A substitutional Al impurity at the Hg site (AlHg) in ordered Cd0.5Hg0.5Se [Pmn2_1] (25% Al) was studied in DFT-PBE, where its cell length a equals 4.415 Å, its cell length b equals 8.741 Å, its c-axis lattice parameter equals 6.184 Å, its ⟨dNN⟩ (dopant site, 4-fold coordination) equals 2.469 Å and its relative change in mean atomic volume equals -1.274 %. Within DFT-PBEsol, a (10-10) film of nickel(II) telluride (about 10 Å thick) is found to have a cell length a of 3.963 Å, a cell length b of 5.175 Å, an average nearest-neighbor distance of 2.564 Å and a geometric thickness (center to center of the outermost atoms) of 8.992 Å.